r²SCAN run on SrPbSn2O6 (P4/mmm, tetragonal) finished: effective mass of electrons = 0.23 m0
PBE run on Li2TaNbO6 (Amm2, orthorhombic), +4.5% biaxial strain in the (100) plane (remark: doubtful) finished: effective mass of electrons = 2.96 m0
PBEsol run on aluminum niobate (Imm2, orthorhombic), +1% biaxial strain in the (001) plane (remark: doubtful) finished: effective mass of electrons = 1.43 m0
PBEsol run on InGa2P3 (I-4m2, tetragonal) finished: effective mass of electrons = 0.10 m0
LAK run on BiSb5Se9, 2D slab finished: effective mass of electrons = 0.15 m0
LDA run on ordered GeS0.25Se0.75 (Pm, monoclinic), at 2 GPa finished: effective mass of electrons = 0.19 m0
r²SCAN run on TiSn3S8, sheet finished: effective mass of electrons = 0.45 m0
PBEsol run on AlInO3 (R3c, rhombohedral), +1.6% biaxial strain in the (0001) plane finished: effective mass of electrons = 0.27 m0
PBE run on CdZn2In2O6 (R3m) finished: effective mass of electrons = 0.12 m0
PBE run on ordered Hf0.75Zr0.25O2 (Amm2, orthorhombic), +1.5% biaxial strain in the (001) plane finished: effective mass of electrons = 0.88 m0
r²SCAN run on cubic perovskite barium titanate, -1.2% biaxial strain in the (001) plane finished: effective mass of electrons = 0.63 m0 [measured: unstrained BaTiO3 (phase not stated): electron mass = 10 m_e (smallest effective mass, slightly oxygen-deficient)]
LAK run on Hf2TiS6 (C2/m, monoclinic), +2% biaxial strain in the (001) plane (remark: doubtful) finished: effective mass of electrons = 1.03 m0
r²SCAN run on indium vanadate (I41/a, tetragonal), on the lattice of YVO4 finished: effective mass of electrons = 1.12 m0
PBE run on ScPb2NbO6 (Amm2), -1.5% biaxial strain in the (100) plane (remark: doubtful) finished: effective mass of electrons = 1.03 m0
PW91 run on PbGeSSe (Pmc21) finished: effective mass of electrons = 0.23 m0
LDA run on ZrSiC2 (P3m1, trigonal), -0.8% biaxial strain in the (0001) plane finished: effective mass of electrons = 0.68 m0
GLLB-SC run on titanium dioxide (P3121, trigonal) finished: effective mass of electrons = 1.44 m0 [measured: TiO2 (anatase, I41/amd): electron mass = 1 m_e (approximate)]
LDA run on Sc4HfZrSi2O14 (Cm, monoclinic) finished: effective mass of electrons = 2.16 m0
PBEsol run on KBaZrNbO6 (F-43m), +0.8% biaxial strain in the (001) plane finished: effective mass of electrons = 0.48 m0
PBE+D3(BJ) run on Mg3CdZn2O6 (P3m1, trigonal) finished: effective mass of electrons = 0.28 m0
r²SCAN run on 8H-zinc sulfide, -1.2% biaxial strain in the (0001) plane finished: effective mass of electrons = 0.20 m0 [measured: unstrained ZnS (hexagonal (C6v)): electron mass = 0.28 m_e (single crystal)]
r²SCAN run on ordered Sn0.75Si0.25O2 (Cmmm, orthorhombic) finished: effective mass of electrons = 0.25 m0
LDA run on lithium metasilicate (Cmc21, orthorhombic), -3.6% biaxial strain in the (001) plane finished: effective mass of electrons = 0.57 m0
rev-vdW-DF2 run on SnPbSTe (Pmn21, orthorhombic) finished: effective mass of electrons = 0.22 m0
PBE run on AuBS2 (I-42d, tetragonal) finished: effective mass of electrons = 0.21 m0
LDA (VWN) run on half-Heusler HfPtGe (F-43m, cubic) (remark: doubtful) finished: effective mass of electrons = 1.02 m0
r²SCAN run on BaSr2Sn3O9 (P4/mmm, tetragonal) finished: effective mass of electrons = 0.22 m0
PBEsol run on Rb2O6IBr (Cm, monoclinic) finished: effective mass of electrons = 0.54 m0
revPBE+D3(BJ) run on Ca4NSbBr2 (I-4m2) finished: effective mass of electrons = 0.43 m0
PBE run on bixbyite lanthanum oxide finished: effective mass of electrons = 0.67 m0
PBEsol run on Li2BeSiO4 (C2221) finished: effective mass of electrons = 0.56 m0
GFN1-xTB (tight binding) run on Mo2SSe3 (Imm2), +1% biaxial strain in the (010) plane (remark: doubtful: it relaxed to a cell whose proportions differ from the given one's by over 8%) finished: effective mass of electrons = 0.87 m0